{"formula": "gas-phase dissociative ionization e⁻ + ZrCp(OH) → ZrCp + OH⁺ + 2 e⁻", "xc": "r²SCAN-D4//ωB97X-D3(BJ)", "remark": "not checked against measurements; a ground state's spin is unsure", "thermodynamic threshold energy at 0 K [eV]": 18.51}
{"formula": "diamond-cubic Ge", "case": "indium interstitial migration, path: the lowest for long-range travel, charge +1", "xc": "HSE06 hybrid DFT", "remark": "a rival form or path lies close; the same calculation in r2SCAN missed its lab check", "lowest principal value of the elastic dipole difference, saddle point minus orientation-averaged ground state (positive = expansive) [eV]": -4.0, "intermediate principal value of the saddle-point elastic dipole tensor relative to the orientation-averaged ground state (positive = expansive) [eV]": 4.3, "ΔP_max, largest principal elastic dipole of the transition state after subtracting the orientation-averaged ground-state dipole (positive for dilatation of the crystal) [eV]": 8.0}
{"formula": "P-site-doped InP (F-43m) with 3.1×10²⁰ S atoms per cm³ (1.56% of that sublattice)", "case": "neutral dopant repeated periodically, cell clamped at the dopant-free r2SCAN+rVV10 lattice, SO coupling ignored", "xc": "TASK on r²SCAN geometries", "remark": "the same calculation in HSE06 missed its lab check; the sampled k-points may miss some valleys", "optical band gap widening (undoped host, same electron concentration, jellium background) [eV]": 0.703, "optical effective mass for the same electron doping modelled by a uniform neutralising background instead of dopants [mₑ]": 0.266, "unscreened plasma frequency of the undoped host with the same number of electrons in a jellium background [eV]": 1.26}
{"formula": "TS3 for Si–N bond cleavage in Si(OH)₃-NHSi(CH₃)₃ (SiCN cluster model) by aqueous OH⁻", "case": "3 further explicit waters, etchant at 1 mol/L, associative path; at this point: Si-N breaks and H transfer", "xc": "B3LYP-D4/C-PCM", "r(Si–N_leaving) [Å]": 2.468, "modulus of the imaginary frequency ωi [1/cm]": 130}
{"formula": "BF₃ on the bare molybdenum (110) surface", "case": "undissociated, 0.89 molecules/nm²", "xc": "r²SCAN+rVV10", "slab deformation energy [eV]": 0.08, "E(adsorbate in adsorbed geometry) − E(relaxed free adsorbate) [eV]": 1.69, "adsorbate-surface interaction energy E_int at the adsorbed geometry [eV]": -2.66, "nonlocal vdW term of the adsorption energy [eV]": -0.27, "change in vibrational zero-point energy (ZPE) due to adsorption [eV]": -0.02, "highest-frequency harmonic mode of the adsorbate [1/cm]": 1050}
{"formula": "(0001) face of low quartz (α-SiO₂), terminated by geminal silanols at 9.7 per nm²", "case": "C atom (in C12H33N4Zr; bonded to 3 H and C; C-C 1.51 Å) of reacted Zr(NEtMe)4 (turned into C12H33N4Zr (with H from the slab, on O)), coverage 0.70 × 10¹⁴ cm⁻²", "xc": "HSE06 ΔSCF on r²SCAN+rVV10 geometries", "remark": "not checked against measurements; other products may be lower", "core-level C 1s binding-energy shift (relative to C bonded to 3 H and C in gaseous Zr(NEtMe)4) [eV]": 0.60}
{"formula": "gas-phase reaction PH2(NMe2) → PH + HNMe2", "xc": "ωB97M(2)//PBE0-D3(BJ)", "remark": "not checked against measurements; the products need a change of spin", "enthalpy of activation, ΔH‡, at T = 298 K for one step [kJ mol⁻¹]": 214.8}
{"formula": "aqueous cleavage of the Si-H bond of Si(AsH2)(SiH3)(OH)-H (a cluster model of silicon with arsenic) by F⁻", "case": "3 additional explicit water molecules, 1 M etchant, associative mechanism", "xc": "ωB97M-V/SMD//B3LYP-D4", "remark": "this method missed its lab check", "Gibbs free energy of the reactant complex relative to the separated reactants at 25 °C [kJ mol⁻¹]": 21.0, "ΔG‡(TS1) vs. separated reactants (Si–F formation, 25 °C) [kJ mol⁻¹]": 40.9, "ΔG for forming the first intermediate, an adduct, from the separate reactants at 25 °C [kJ mol⁻¹]": 24.3, "relative free energy of TS2 at 25 °C (Si-H cleavage, separated reactants taken as zero) [kJ mol⁻¹]": 85.6, "ΔG(separated reactants → Int2) at 25 °C, with the bond cleaved and a new substituent on the central atom [kJ mol⁻¹]": 65.1, "free energy of the product complex with respect to the isolated reactants at 25 °C [kJ mol⁻¹]": -43.6}
{"formula": "Σ3 (111)[11̄0] symmetric tilt grain boundary of CsCl-structured RuAl with substitutional Co on Ru sites", "case": "solute coverage 6.49 atoms/nm²", "xc": "r2SCAN meta-GGA", "d_min(Co-Ru) [Å]": 2.27, "d_min(Co-Al) [Å]": 2.45, "Bader charge qB of the Co impurity [e]": -1.09, "increase in normal expansion over the pure, solute-free grain boundary [Å]": -0.19}
{"formula": "clean Si(001)-2×1, strained by −1.5% in its plane", "case": "reaction BH3(g) → BH2* + H* (dissociative adsorption) at the two atoms of one dimer (bare Si and bare Si), 2.29 nm² cell", "xc": "RPBE//r²SCAN+rVV10", "remark": "r2SCAN+rVV10 missed its lab check on barriers", "Ea from the adsorbed state [eV]": 0.08, "ETS relative to separated reactants [eV]": -1.51, "reverse reaction barrier [eV]": 0.05}
{"formula": "bare CoSi2(111), ending in a Si-Co-Si trilayer", "case": "F atom (in F5W; bonded to W, and to Si of the surface; one of 2 alike) of reacted WF6 (split into F5W (on Co and Si) and F (on Si)), coverage 0.91 per nm²", "xc": "RPBE ΔSCF on r²SCAN+rVV10 geometries", "remark": "its lab check passed, but had no case like this; other products may be lower", "F 1s binding energy (referenced to the Fermi level, calibrated to one measured line) [eV]": 685.36}
{"formula": "gas-phase dissociative electron attachment e⁻ + YCl2(NEtMe) → YCl2 + NEtMe⁻", "xc": "r²SCAN-D4//ωB97X-D3(BJ)", "remark": "not checked against measurements", "thermodynamic threshold energy at 0 K [eV]": 3.10}
{"formula": "rutile TiO2 with 1 Hf for Ti in 8 formula units", "case": "(101) film clamped to the lattice of MoO2, space group P1, the ideal rutile cell's axes", "xc": "DFT-LDA", "remark": "not checked against measurements; for one orientation of the dopants", "unit-cell edge length a [Å]": 4.595, "b-axis lattice constant [Å]": 4.814, "c [Å]": 2.931, "cell volume per formula unit [Å³]": 32.40, "maximum angular distortion of the unit cell from 90° [degrees]": 2.3}
{"formula": "ZB AsIn", "case": "beryllium on the indium site (BeIn), net charge -1 e", "xc": "HSE06 hybrid DFT", "shortest Be–As distance around Be (×4) [Å]": 2.35, "stretching force constant between beryllium and each of its 4 nearest arsenic atoms [eV/Å²]": 2.8}
{"formula": "product complex of the gas-phase protolysis Nb((CH3)3CN)(N(CH3)2)3 + HCl → Nb((CH3)3CN)(N(CH3)2)2Cl + HN(CH3)2", "case": "calculated as a singlet", "xc": "r²SCAN-D4//ωB97X-D3(BJ)", "remark": "not checked against measurements", "enthalpy change from the free reactants at 298 K [kJ mol⁻¹]": -154.4}
{"formula": "the Zr adatom on Al-terminated L12 Al3Zr(110)", "case": "ideal cut, lowest-energy termination", "xc": "r2SCAN meta-GGA", "remark": "this method missed its lab check on pure metals' adatoms; uses lower magnetic states in which it wasn't relaxed", "hopping barrier along [001] [eV]": 1.24, "total activation energy of diffusion (E_form + E_mig) in the [001] direction, stoichiometric crystal at 300 °C [eV]": 2.27, "migration energy Em for motion across [001] [eV]": 1.42, "effective diffusion barrier across [001], formation energy plus migration barrier, stoichiometric crystal at 300 °C [eV]": 2.45}
{"formula": "GaInO₄Zn", "sg": "R3m, #160", "case": "lanthanum on the gallium site (LaGa)", "xc": "DD-RSH-CAM", "most positive stable charge [e]": 1, "lowest value of q among the stable charge states [e]": 0.00}
{"formula": "B₂CI₅La₄", "sg": "C2/m, #12", "case": "r2SCAN-relaxed structure, b < c < a", "xc": "LAK + Boltzmann transport with a constant mean free path", "remark": "not checked against measurements; without dispersion, so weakly bound layers or chains may lie too far apart", "relative resistivity change in a transverse magnetic field (orbital effect, averaged over three axes, B times mean free path of 100 T nm) [%]": 1.5, "relative resistivity change in a transverse magnetic field (orbital effect, averaged over three axes, B times mean free path of 1000 T nm) [%]": 140, "orbital magnetoresistance with field parallel to current (average of three axes, B times mean free path = 100 T nm) [%]": 0.93, "orbital magnetoresistance with field parallel to current (average of three axes, B times mean free path = 1000 T nm) [%]": 40}
{"formula": "V_O near the a-HfO₂/a-InGaZnO₄ interface", "case": "interface 2, depth 0.1 Å into a-InGaZnO₄, CN(Hf) = 2, CN(In) = 1, CN(Zn) = 1, Fermi energy at the a-InGaZnO₄ VBM, molecular O₂ as reference", "xc": "r2SCAN meta-GGA", "remark": "one site in one model; a nearby site is lower; a lower state of another sort isn't counted; a lower structure may be missing; not checked against measurements", "E^f (q = +2) [eV]": -0.25}
{"formula": "SiH₃Cl/β-Si₃N₄(0001) with 6.0 NH₂ and 6.0 NH per nm²", "case": "undissociated, 0.67 molecules/nm²", "xc": "rev-vdW-DF2//r²SCAN+rVV10", "remark": "not checked against measurements", "binding energy to the surface (negative if bound) [eV]": -0.38}
{"formula": "one K atom on free-standing graphene with a six-atom hole (one ring) whose 6 rim atoms are replaced by O", "case": "where it lands", "xc": "r²SCAN+rVV10", "remark": "the spin state depends on the k-mesh", "Hirshfeld spin moment of K [μB]": 0.00, "net magnetic moment (spin) [μB]": 0.67}
{"formula": "gaseous ZnH(vinyl)", "case": "name: hydrido(vinyl)zinc", "xc": "ωB97X-D3(BJ)", "zero point energy (ZPE) [eV]": 1.307, "lowest harmonic vibrational wavenumber [1/cm]": 204, "largest harmonic wavenumber [1/cm]": 3191}
{"formula": "4H-CSi", "sg": "P6₃mc, #186", "case": "defect pair of an interstitial fluorine atom and a silicon-on-carbon antisite (Fᵢ–Si_C), 4H polytype, charge +1, Cs symmetry, local vibrational mode: the 2nd highest of 2, in a phonon gap", "xc": "r2SCAN meta-GGA", "remark": "its lab check passed, but had no case like this", "mode frequency (harmonic) [1/cm]": 682, "harmonic vibrational frequency with silicon-30 substituted for the defect's silicon-28 atom [1/cm]": 675}
{"formula": "SnF4(001)", "case": "reaction Sn* + 4 F* + Al(CH3)3(g) → Sn vacancy + SnF3(CH3)(g) + AlF(CH3)2(g) at a top Sn atom (originally bonded to 6 F), 1.65 nm² cell", "xc": "ωB97M-V//r²SCAN+rVV10", "remark": "r2SCAN+rVV10 missed its lab check on which materials etch", "overall ΔE per removed atom [eV]": 2.39}